Ag2ZnSnS4 (silver zinc tin sulfide) [I-42m] | r²SCAN+rVV10 | elongation of the Wulff shape: 1 | Wulff shape flatness: 1.15 | Wulff area ratio A_{hkl}/A_total for the dominant form: 19 % | weighted surface energy of the Wulff shape: 0.611 J/m² | ΔEf (5 nm particle): -0.359 eV atom⁻¹ | degree of sphericity of the equilibrium crystal habit: 0.96
pseudobrookite-type Ga2TiO5 | r2SCAN | elongation of the Wulff shape: 1.17 | Wulff shape flatness: 1.11 | Wulff area ratio A_{hkl}/A_total for the dominant form: 56 % | weighted surface energy of the Wulff shape: 0.957 J/m² | ΔEf (5 nm particle): -2.418 eV atom⁻¹ | degree of sphericity of the equilibrium crystal habit: 0.87